DFT results

HfV3Si8 [Amm2, no. 38] / PET-OMat-S (machine-learned potential) / average volume per atom: 13.9 Å³/atom